First-principles data

HSE03 predicts that a slab model of the (111) surface of La6In2N (film thickness ~12 Å, plane indexed on the ordered lattice) has a computed energy gap of 0.00 eV.